one added water molecule (whole or as two hydroxyls) in amorphous In-Ga-Zn oxide (In:Ga:Zn = 5:1:3), at a site beside a void where it rests at charge 0 as two hydroxyls, with O bonded to In at 2.11 Å, Zn at 2.12 Å, In at 2.28 Å, and O bonded to Zn at 2.13 Å, In at 2.28 Å, Zn at 2.37 Å, Zn at 2.50 Å, Fermi level at the conduction band minimum, against water vapour by HISS (remark: a learned potential made the glass; not checked against measurements, and a related check on crystals missed; without dispersion; one site in one model) -> defect formation energy E^f[X^q] for q = 0 -1.57 eV
amorphous TiO$_{2}$ surface with an OH density of 4.1 nm⁻², reaction O-H* + MoO2(acac)2 → O-MoO(OH)(acac)2* (MoO2(acac)2 = bis(acetylacetonato)dioxomolybdenum), surface cell area 1.46 nm² by r²SCAN+rVV10 (remark: not checked against measurements; one patch of a glass that a learned potential made) -> reaction energy to the adsorbed products, relative to the separated reactants -1.28 eV